DFT results

compound & space group & system & functional & remark & isotropic ¹⁷O hyperfine coupling a [MHz] & axial ¹⁷O hyperfine coupling b (A∥ = a + 2b) [MHz] & quadrupole coupling eQVzz/h of ¹⁷O [MHz] & net spin on the atom (in its Voronoi cell) [electrons] \\
\hline
monoclinic hafnium(IV) oxide & P21/c, #14 & magnesium replacing hafnium adjacent to silicon replacing hafnium (Mg_Hf–Si_Hf), charge -1, spin 1/2, about C1 symmetry, nucleus: O with 1 Si at 1.72 Å and 1 Hf at 2.20 Å, with the most spin & PBEsol on HSE06 geometries & this charge is never the stable one & -45.7 & -76.4 & 7.29 & 0.481 \\